First-principles data

At the LC-ωPBE-D3(BJ)/SMD//B3LYP-D4 level, the aqueous cleavage of the Si-H bond of Si-H on the dimer of a nine-atom cage cut from Si(100) and capped with H (a cluster model of silicon) by HF with H3O⁺ (1 M pre-complexed etchant, +3 explicit H2O, direct reaction, no adduct formed) (remark: this method missed its lab check) shows a ΔG‡ at 25 °C (maximum rise in G from the reactants or any prior minimum) of 145.4 kJ mol⁻¹ and a log10 of the Eyring rate constant per bond (s⁻¹) at 25 °C and 1 M preassociated etchant of -12.7.

According to ωB97M-V/C-PCM//B3LYP-D4, the aqueous cleavage of the Si-O bond of Si(OSiH3)(CH3)2-OSiH3 (a cluster model of a low-k organosilicate) by OH⁻ with N(CH3)4⁺ (3 further explicit waters, etchant at 1 mol/L, its parts already together, associative path) (remark: this method missed its lab check) has a ΔG‡ at 25 °C (maximum rise in G from the reactants or any prior minimum) of 53.2 kJ mol⁻¹ and a log10 of the Eyring rate constant per bond (s⁻¹) at 25 °C and 1 M preassociated etchant of 3.5.

According to r2SCAN-D4/SMD//B3LYP-D4, Ge-Ge bond cleavage by HF in the germanium cluster model Ge(OH)F<sub>2</sub>-GeH<sub>3</sub> in water (3 additional explicit water molecules, 1 M etchant, associative mechanism) (remark: this method missed its lab check; ωB97M-V's barriers for Ge and SiGe are far above those from measured etch rates) has a ΔG‡ at 25 °C (maximum rise in G from the reactants or any prior minimum) of 172.5 kJ mol⁻¹ and a log10 of the reaction rate per bond in 1/s from the Eyring equation at 25 °C with 1 M etchant of -17.4.

According to ωB97M-V/SMD//B3LYP-D4, the aqueous cleavage of the Si-H bond of Si(SiH3)3-H (a cluster model of silicon) by water (1 further explicit water, in pure water, direct path with no adduct) (remark: this method missed its lab check) has a ΔG‡ at 25 °C (maximum rise in G from the reactants or any prior minimum) of 175.2 kJ mol⁻¹ and a log10(k<sub>Eyring</sub>/s⁻¹) per bond at 25 °C in pure water of -17.9.

At the ωB97M-V/C-PCM//B3LYP-D4 level, the breaking of the Zr-O bond in a cluster model of ZrO<sub>2</sub>, Zr(OH)<sub>3</sub>-OZr(OH)<sub>3</sub>, on reaction with HF<sub>2</sub>⁻ in the aqueous phase (3 additional explicit water molecules, 1 M etchant, pathway in which the metal first binds the incoming group) (remark: this method missed its lab check; the metal has fewer neighbors than in many solids, so may react far more easily than its film; the metal may hold too few waters; ωB97M-V's barriers on metals are below measured ones; forms with a further bridge, which can be much lower, were left out) shows a ΔG‡ at 25 °C (maximum rise in G from the reactants or any prior minimum) of 44.7 kJ mol⁻¹ and a log10 of the reaction rate per bond in 1/s from the Eyring equation at 25 °C with 1 M etchant of 5.0.

According to PBE0-D3(BJ)/SMD//B3LYP-D4, the Si(SiH<sub>3</sub>)(OH)<sub>2</sub>-H cluster (silicon model) with its Si-H bond oxidized by H<sub>2</sub>O<sub>2</sub> and F⁻ in aqueous solution (3 extra explicit H2O, preassociated etchant at 1 mol/L, multistep oxidation) (remark: this method missed its lab check) has a ΔG‡ at 25 °C (maximum rise in G from the reactants or any prior minimum) of 86.0 kJ mol⁻¹ and a log10 of the Eyring rate constant per bond (s⁻¹) at 25 °C and 1 M preassociated etchant of -2.3.

At the ωB97M-V/C-PCM//B3LYP-D4 level, the aqueous cleavage of the Si-Si bond of SiH(OSiH3)2-SiH3 (a cluster model of silicon's native oxide) by OH⁻ with N(CH3)4⁺ (with 3 extra water molecules treated explicitly, 1 mol L⁻¹ preassembled etchant, via an associative pathway) (remark: this method missed its lab check) shows a ΔG‡ at 25 °C (maximum rise in G from the reactants or any prior minimum) of 28.4 kJ mol⁻¹ and a log10 of the Eyring rate constant per bond (s⁻¹) at 25 °C and 1 M preassociated etchant of 7.8.

According to r2SCAN-D4/SMD//B3LYP-D4, the wet chemical oxidation of the Ge-Si bond in SiGe (cluster model GeH<sub>2</sub>(SiH<sub>3</sub>)-SiH<sub>3</sub>) by aqueous H<sub>2</sub>O<sub>2</sub> (2 additional H2O treated explicitly, etchant at 1 mol dm⁻³, oxidation in one elementary step as an alternative to the lowest route found) (remark: this method missed its lab check; ωB97M-V's barriers for Ge and SiGe are far above those from measured etch rates) has a ΔG‡ at 25 °C (maximum rise in G from the reactants or any prior minimum) of 99.2 kJ mol⁻¹.

According to r2SCAN-D4/SMD//B3LYP-D4, the breaking of the Ge-O bond in a cluster model of GeO<sub>2</sub>, Ge(OH)<sub>3</sub>-OGe(OH)<sub>3</sub>, on reaction with HF<sub>2</sub>⁻ in the aqueous phase (1 extra explicit H2O, etchant concentration 1 mol/L, stepwise via adduct) (remark: this method missed its lab check; with so few waters the barrier may be far off) has a ΔG‡ at 25 °C (maximum rise in G from the reactants or any prior minimum) of 21.3 kJ mol⁻¹ and a log10 of the reaction rate per bond in 1/s from the Eyring equation at 25 °C with 1 M etchant of 9.1.

At the LC-ωPBE-D3(BJ)/SMD//B3LYP-D4 level, the wet-chemical oxidation of silicon by an aqueous NH<sub>3</sub>/H<sub>2</sub>O<sub>2</sub> mixture as modeled at the Si-Si bond of the SiH<sub>2</sub>(OH)-SiH<sub>3</sub> cluster (3 extra explicit H2O, preassociated etchant at 1 mol/L, multistep oxidation) (remark: this method missed its lab check) shows a ΔG‡ at 25 °C (maximum rise in G from the reactants or any prior minimum) of 71.2 kJ mol⁻¹ and a log10 of the Eyring rate constant per bond (s⁻¹) at 25 °C and 1 M preassociated etchant of 0.3.

According to ωB97M-V/C-PCM//B3LYP-D4, Si–O bond cleavage in Si(OH)<sub>3</sub>-OGe(OH)<sub>3</sub> (a cluster model of SiGe oxide) by aqueous H<sub>2</sub>PO<sub>4</sub>⁻ (3 additional explicit water molecules, 1 M etchant, associative mechanism) (remark: this method missed its lab check) has a ΔG‡ at 25 °C (maximum rise in G from the reactants or any prior minimum) of 64.3 kJ mol⁻¹ and a log10 of the reaction rate per bond in 1/s from the Eyring equation at 25 °C with 1 M etchant of 1.5.

At the r2SCAN-D4/SMD//B3LYP-D4 level, Si-O scission by HF(aq) + H<sub>3</sub>O⁺(aq) in SiF<sub>3</sub>-OSn(OH)<sub>3</sub> (Sn silicate cluster) (with 3 extra water molecules treated explicitly, 1 mol L⁻¹ preassembled etchant, via an associative pathway) (remark: this method missed its lab check; the metal has fewer neighbors than in many solids, so may react far more easily than its film; the metal may hold too few waters; forms with a further bridge, which can be much lower, were left out) shows a ΔG‡ at 25 °C (maximum rise in G from the reactants or any prior minimum) of 30.6 kJ mol⁻¹ and a log10 of the Eyring rate constant per bond (s⁻¹) at 25 °C and 1 M preassociated etchant of 7.4.

According to r2SCAN-D4/SMD//B3LYP-D4, the cleavage of the Ge–F bond in Ge(OH)<sub>3</sub>-F by aqueous HF (3 additional explicit waters, etchant concentration 1 mol/L, associative mechanism, alternative to the lowest-energy path located) (remark: this method missed its lab check) has a ΔG‡ at 25 °C (maximum rise in G from the reactants or any prior minimum) of 38.6 kJ mol⁻¹.

At the ωB97M-V/SMD//B3LYP-D4 level, the aqueous cleavage of the Ge-Ge bond of Ge(GeH3)(OH)2-GeH3 (a cluster model of germanium) by F⁻ (6 further explicit waters, etchant at 1 mol/L, associative path) (remark: this method missed its lab check; ωB97M-V's barriers for Ge and SiGe are far above those from measured etch rates) shows a ΔG‡ at 25 °C (maximum rise in G from the reactants or any prior minimum) of 105.7 kJ mol⁻¹, a log10 of the reaction rate per bond in 1/s from the Eyring equation at 25 °C with 1 M etchant of -5.7 and a per-bond log_10(k<sub>TST</sub>/L mol⁻¹ s⁻¹) at 25 °C in the dilute limit of -5.7.

According to PBE0-D3(BJ)/SMD//B3LYP-D4, hydrolytic Si–N scission mediated by aqueous H<sub>3</sub>PO<sub>4</sub> in a SiF<sub>3</sub>-NHSiF<sub>3</sub> cluster representing silicon nitride (3 additional explicit waters, etchant concentration 1 mol/L, associative mechanism, alternative to the lowest-energy path located) (remark: this method missed its lab check; rough, as a constrained structure stands in for a saddle; ωB97M-V's Si-N barriers are far below those from measured etch rates) has a ΔG‡ at 25 °C (maximum rise in G from the reactants or any prior minimum) of 29.4 kJ mol⁻¹.

According to PBE0-D3(BJ)/SMD//B3LYP-D4, Si–O bond cleavage in SiF<sub>3</sub>-OSiH<sub>3</sub> (a cluster model of SiO<sub>2</sub>) by HF in aqueous solution (2 additional explicit water molecules, 1 M etchant, associative mechanism) (remark: this method missed its lab check) has a ΔG‡ at 25 °C (maximum rise in G from the reactants or any prior minimum) of 53.2 kJ mol⁻¹ and a log10 of the reaction rate per bond in 1/s from the Eyring equation at 25 °C with 1 M etchant of 3.5.